DFT results

perovskite (CaTiO3)_8 containing 2 substitutional Hf at Ti positions, one quasirandom arrangement, vanishing stress tensor, sp. gr. P21, pseudocubic directions labeled so that a ≤ b ≤ c by PBEsol (remark: the same calculation in r2SCAN+rVV10 missed its lab check) => soft-mode frequency along the a axis 43 1/cm, frequency of the soft mode polarized along b 107 1/cm, frequency of the c-polarised soft phonon 41 1/cm, relative weight of the soft mode in the phonon part of the permittivity (E ∥ a) 0.94, soft-mode dielectric strength normalised to the sum over all polar phonons (E ∥ b) 0.32, soft-mode fraction of the ionic dielectric constant along c 0.20
perovskite polymorph of SrSnO3, SG Pnma, σ_ij = 0, pseudocubic a ≤ b ≤ c by LDA (remark: the same calculation in r2SCAN+rVV10 missed its lab check) => soft-mode frequency along the a axis 147 1/cm, frequency of the soft mode polarized along b 158 1/cm, frequency of the c-polarised soft phonon 158 1/cm, relative weight of the soft mode in the phonon part of the permittivity (E ∥ a) 0.30, soft-mode dielectric strength normalised to the sum over all polar phonons (E ∥ b) 0.11, soft-mode fraction of the ionic dielectric constant along c 0.11
rutile TiO2 with 1 Ti replaced by Sn in a supercell of 8 formula units, (110) epi layer, fully strained to MoO2, sp. gr. Cm, ideal rutile cell setting, a ≤ b by r2SCAN+rVV10 (remark: this method missed its lab check; the cell is polar, so this may be a frozen ferroelectric's response; r2SCAN+rVV10 missed a lab check of how strain shifts anatase's soft mode; undoped rutile TiO2 comes out much too soft) => soft-mode frequency along the a axis 80 1/cm, frequency of the soft mode polarized along b 80 1/cm, frequency of the c-polarised soft phonon 136 1/cm, relative weight of the soft mode in the phonon part of the permittivity (E ∥ a) 0.14, soft-mode dielectric strength normalised to the sum over all polar phonons (E ∥ b) 0.14, soft-mode fraction of the ionic dielectric constant along c 0.23
perovskite polymorph of SrHfO3, coherent (110) layer, biaxial misfit strain u_m = +2%, Pnma phase, pseudo-cubic axes ordered a ≤ b by LDA (remark: the same calculation in r2SCAN+rVV10 missed its lab check; r2SCAN+rVV10 missed a lab check of how strain shifts anatase's soft mode) => soft-mode frequency along the a axis 215 1/cm, frequency of the soft mode polarized along b 215 1/cm, frequency of the c-polarised soft phonon 123 1/cm, relative weight of the soft mode in the phonon part of the permittivity (E ∥ a) 0.14, soft-mode dielectric strength normalised to the sum over all polar phonons (E ∥ b) 0.14, soft-mode fraction of the ionic dielectric constant along c 0.28
Al-substituted anatase TiO2 with 2 Al on the Ti sublattice and 1 vacancy on the O sublattice per 16 f.u., P1, one SQS, σ_ij = 0, ideal anatase frame with a ≤ b by LDA (remark: the same calculation in r2SCAN+rVV10 missed its lab check) => soft-mode frequency along the a axis 286 1/cm, frequency of the soft mode polarized along b 461 1/cm, frequency of the c-polarised soft phonon 358 1/cm, relative weight of the soft mode in the phonon part of the permittivity (E ∥ a) 0.09, soft-mode dielectric strength normalised to the sum over all polar phonons (E ∥ b) 0.07, soft-mode fraction of the ionic dielectric constant along c 0.37
rutile TiO2 with 1 Ti replaced by Sn in a supercell of 8 formula units, (110) film, -2% biaxial strain, space group C2/m, ideal rutile axes with a ≤ b by LDA (remark: the same calculation in r2SCAN+rVV10 missed its lab check; r2SCAN+rVV10 missed a lab check of how strain shifts anatase's soft mode; undoped rutile TiO2 comes out much too soft) => soft-mode frequency along the a axis 69 1/cm, frequency of the soft mode polarized along b 69 1/cm, frequency of the c-polarised soft phonon 219 1/cm, relative weight of the soft mode in the phonon part of the permittivity (E ∥ a) 0.13, soft-mode dielectric strength normalised to the sum over all polar phonons (E ∥ b) 0.13, soft-mode fraction of the ionic dielectric constant along c 0.14
SrTiO3 perovskite (2 Y_Ti + 1 O vacancy per 4 f.u.), unstressed, most stable arrangement identified, Pm space group, pseudo-cubic notation with a ≤ b ≤ c by PBEsol (remark: the same calculation in r2SCAN+rVV10 missed its lab check; omits the quantum motion that keeps real SrTiO3 non-polar) => soft-mode frequency along the a axis 143 1/cm, frequency of the soft mode polarized along b 220 1/cm, frequency of the c-polarised soft phonon 139 1/cm, relative weight of the soft mode in the phonon part of the permittivity (E ∥ a) 0.15, soft-mode dielectric strength normalised to the sum over all polar phonons (E ∥ b) 0.13, soft-mode fraction of the ionic dielectric constant along c 0.33
rutile TiO2 with 2 Ti replaced by Y and 1 oxygen vacancy in a supercell of 12 formula units, lowest-energy config. found, stress = 0, SG Pm, ideal rutile axes a ≤ b by PBEsol (remark: the same calculation in r2SCAN+rVV10 missed its lab check; the rutile cell can't hold a distortion that may lower it; functionals disagree on whether it's polar; the soft mode is very sensitive to the pseudopotentials; the cell is polar, so this may be a frozen ferroelectric's response; its symmetry isn't settled; undoped rutile TiO2 comes out much too soft) => soft-mode frequency along the a axis -14 1/cm, frequency of the soft mode polarized along b -14 1/cm, frequency of the c-polarised soft phonon 227 1/cm, relative weight of the soft mode in the phonon part of the permittivity (E ∥ a) 0.59, soft-mode dielectric strength normalised to the sum over all polar phonons (E ∥ b) 0.59, soft-mode fraction of the ionic dielectric constant along c 0.15
rutile TiO2 with 2 Ti replaced by Nd and 1 oxygen vacancy in a supercell of 12 formula units, lowest-energy configuration found, relaxed to zero stress, space group P1, parent rutile axes with a ≤ b by PBEsol (remark: the same calculation in r2SCAN+rVV10 missed its lab check; the rutile cell is partly reconstructed; the rutile cell can't hold a distortion that may lower it; the cell is polar, so this may be a frozen ferroelectric's response; undoped rutile TiO2 comes out much too soft) => soft-mode frequency along the a axis 179 1/cm, frequency of the soft mode polarized along b 134 1/cm, frequency of the c-polarised soft phonon 46 1/cm, relative weight of the soft mode in the phonon part of the permittivity (E ∥ a) 0.22, soft-mode dielectric strength normalised to the sum over all polar phonons (E ∥ b) 0.13, soft-mode fraction of the ionic dielectric constant along c 0.11
anatase TiO2 supercell of 8 formula units with 4 Ti replaced by In and 2 O vacancies, minimum-energy configuration among those examined, no residual stress, sp. gr. C2/m, anatase parent-cell axes (a ≤ b) by LDA (remark: the same calculation in r2SCAN+rVV10 missed its lab check; the anatase cell is partly reconstructed) => soft-mode frequency along the a axis 139 1/cm, frequency of the soft mode polarized along b 244 1/cm, frequency of the c-polarised soft phonon 258 1/cm, relative weight of the soft mode in the phonon part of the permittivity (E ∥ a) 0.16, soft-mode dielectric strength normalised to the sum over all polar phonons (E ∥ b) 0.19, soft-mode fraction of the ionic dielectric constant along c 0.17
(Mg, F) co-doped rutile TiO2 with 1 Mg replacing Ti and 2 F replacing O in 8 formula units, lowest-energy config. found, stress = 0, SG C2/m, ideal rutile axes a ≤ b by LDA (remark: the same calculation in r2SCAN+rVV10 missed its lab check; undoped rutile TiO2 comes out much too soft) => soft-mode frequency along the a axis 82 1/cm, frequency of the soft mode polarized along b 82 1/cm, frequency of the c-polarised soft phonon 137 1/cm, relative weight of the soft mode in the phonon part of the permittivity (E ∥ a) 0.49, soft-mode dielectric strength normalised to the sum over all polar phonons (E ∥ b) 0.49, soft-mode fraction of the ionic dielectric constant along c 0.25
anatase TiO2 with 1 Y for Ti and 1 interstitial H in 8 formula units, lowest arrangement found, stress-free, space group P1, the ideal anatase cell's axes a ≤ b by PBEsol (remark: the same calculation in r2SCAN+rVV10 missed its lab check; the cell is polar, so this may be a frozen ferroelectric's response) => soft-mode frequency along the a axis 257 1/cm, frequency of the soft mode polarized along b 51 1/cm, frequency of the c-polarised soft phonon 268 1/cm, relative weight of the soft mode in the phonon part of the permittivity (E ∥ a) 0.22, soft-mode dielectric strength normalised to the sum over all polar phonons (E ∥ b) 0.40, soft-mode fraction of the ionic dielectric constant along c 0.10